Computed values

amorphous 2:1:3 indium-gallium-zinc oxide, O atom (neighbours Zn at 1.88 Å (which has 4 O), Zn at 1.91 Å (4 O), Zn at 1.93 Å (4 O); 2.98 Å from the defect) at an O vacancy (charge 0; the missing O was bonded to 2 In, 1 Ga and 1 Zn; nearest metals In at 2.3 Å, In at 2.4 Å, Zn at 2.5 Å, Ga at 3.0 Å and Zn at 3.2 Å) by r2SCAN with a full core hole (remark: such values missed their lab check; a learned potential made the glass) => O K-edge absorption onset shift relative to the same atom without the defect -0.44 eV, centre-of-gravity shift of the O K-edge absorption spectrum with respect to the same atom in the defect-free cell -0.05 eV
(10-10) surface of AlN with one NH2 group on each outermost aluminum atom and one hydrogen atom on each outermost nitrogen atom, reaction N-AlEt2* + NH2 → N-AlEt(CH2CH2)* + NH3 (hydrogen abstraction by a radical; following N-H* + AlEt3 → N-AlEt2* + C2H6; the grafted Al is bonded to one N and one NH2 of the surface), 0.93 nm² cell by HSE06-D3(BJ)//r2SCAN+rVV10 => computed band gap of the thin slab before the reaction step (surface states included) 4.92 eV, top of the slab's occupied states referenced to vacuum before the step -6.21 eV, position of the initial slab's lowest empty electronic state relative to E_vac -1.29 eV, computed thin-slab band gap with surface states for the activated complex 2.70 eV, computed gap between the highest occupied and lowest unoccupied levels of the reacted thin slab (surface states included, any gaseous product removed) 3.06 eV, post-reaction HOMO level of the slab relative to E_vac (any gaseous by-product removed) -4.46 eV
carbon [Fd-3m], Si_C at the 30° Shockley partial, Burgers vector 1/6⟨112⟩, line along ⟨110⟩, glide plane (111), core structure: glide set, with its core atoms paired along the line, one defect per 10.1 Å of line by DFT-r2SCAN => Si nearest-neighbour distance at the dislocation core (q = 0) 1.70 Å, Löwdin Q(Si), core site, charge state 0 1.22 e, separation between the most favourable binding site and the centre of the dislocation core in charge state 0 1.8 Å, excess Voronoi volume of its most stable site in the clean dislocation core, for charge state 0 8.4 %
antipolar Pbca-Hf0.75Zr0.25O2 with 12.5% of the host cations replaced by aluminum and 3.12% of the oxygen sites left vacant to compensate, stress-free, one quasi-random Hf21Zr7Al4O62 cell by r2SCAN+rVV10 (remark: not checked against measurements) => shortest axis of the pseudocubic unit cell 5.000 Å, median of the three pseudocubic lattice parameters 5.065 Å, longest pseudocubic lattice constant 5.159 Å
hydrolytic cleavage of the silicon–germanium bond of the SiGe model compound SiH(OH)2-GeH3 facilitated by aqueous H3PO4, 3 further explicit waters, etchant at 1 mol/L, associative path by ωB97M-V/SMD//B3LYP-D4 (remark: this method missed its lab check; ωB97M-V's barriers for Ge and SiGe are far above those from measured etch rates) => contribution of the gas-phase electronic energy to Δ‡G at T = 25 °C 2.6 kJ mol⁻¹, continuum solvation contribution to the Gibbs energy of activation at 25 °C 24.7 kJ mol⁻¹, ΔZPE term of the free-energy barrier ΔG‡ at 25 °C 3.7 kJ mol⁻¹, finite-temperature enthalpy correction to the Gibbs free energy barrier (without ZPVE) at 25 °C -3.1 kJ mol⁻¹, -TΔS term in the Gibbs free energy barrier at 25 °C 59.4 kJ mol⁻¹
hydroxylated monoclinic HfO2(-111), with 2.3 terminal OH, 2.3 bridging OH and 2.3 H2O per nm², reaction O-H* + SiCl4 → O-SiCl3* + HCl (first ligand exchange), 1.31 nm² cell by r2SCAN+rVV10 => top of the slab's occupied states referenced to vacuum before the step -6.56 eV, position of the initial slab's lowest empty electronic state relative to E_vac -1.74 eV
(101) surface of α-cristobalite SiO2 with 4.9 Q³ silanols/nm², band of the O-H stretch of hydrogen-bonded OH bonded to Si (one mode per cell) at the reacting site before the step O-HfCl3* + H2S → O-HfCl2(SH)* + HCl (earlier: HfCl4 binds at O-H and loses Cl as HCl), 1.6 nm² cell by r2SCAN+rVV10 (remark: not checked against measurements) => out-of-plane IR intensity per cell 110 km/mol
aqueous oxidation of the Si-As bond of SiF3-AsH2 (a cluster model of arsenic-doped silicon) by HO2⁻, 3 further explicit waters, etchant at 1 mol/L, an alternative to the lowest path found, multistep oxidation by ωB97M-V/SMD//B3LYP-D4 (remark: this method missed its lab check; rough, as a constrained structure stands in for a saddle) => ΔG‡ at 25 °C (maximum rise in G from the reactants or any prior minimum) 65.4 kJ mol⁻¹